Computed values

crystal, case, theory, remark, result
polar orthorhombic HfO2 (space group Pca2_1) with 12.5% of the cations replaced by V and 6.25% of the anions replaced by N, "fully relaxed, single Hf28V4O60N4 SQS", HSE06, -, "mean static k value at fixed strain 25.5; static dielectric constant along the long a axis at fixed strain 19.6; constant-strain static dielectric constant, b-axis component 27.4; ε_cc(0) at fixed strain, c being the polar axis 29.6"
(101) surface of α-cristobalite SiO2 with 4.9 Q³ silanols/nm², "band of the bend of OH bonded to Si (mixed with the Si-O stretch of OH bonded to Si; motion of the slab's own bonds; 2 modes per cell) at the reacting site before the step O-HfI3* + H2O → O-HfI2(OH)* + HI (earlier: HfI4 binds at O-H and loses I as HI), lateral cell size 1.6 nm²", PBEsol, "not checked against measurements; rough, from few k-points", per-cell infrared absorption intensity summed over x and y in the surface plane 560 km/mol